Simulation summary

MnRh3 (Pm-3m) by DFT-r2SCAN → heat of formation -0.2 eV per atom
CsCl-type strontium monoxide(221) slab by DFT-r2SCAN → ionisation energy 2.7 eV
orthorhombic MnCoSi (Pnma) by DFT-r2SCAN → heat of formation -0.5 eV per atom
Na2SiP2 (Ibam) by diffusion Monte Carlo on cohesion (with LDA's fixed nodes, against r²SCAN) → DMC correction to the cohesive energy -0.03 eV per atom